DFT results

Formula  Space group  Method  Remark  E_hull [meV atom⁻¹]  Density ρ [g/cm³]
Rb2Tb2ZrS6  C2/m  r2SCAN+rVV10  4f levels left out  0.0  4.15